Simulation summary

Formula & Symmetry & System & Functional & Remark & Result \\
\hline
tetragonal AgCu2 & I4/mmm & neutral Ag antisite on the Cu site (AgCu), Cu-rich environment, 27 atoms per supercell & HSE06 & doubtful: it includes the strain energy of another functional's geometry & energy of formation 0.08 eV \\
IrPd2Sn4 & R-3m & - & PBEsol & - & K_0 117 GPa \\
tetragonal ScZrPd6 & P4/mmm & Hf dopant on a Zr site (HfZr), site fraction 1/4 & LDA & doubtful: it includes the strain energy of another functional's geometry & substitution energy E_sub -0.21 eV \\
orthorhombic V5Cr & Cmmm & - & r2SCAN+rVV10 & - & volume per atom 12.8 Å³ per atom \\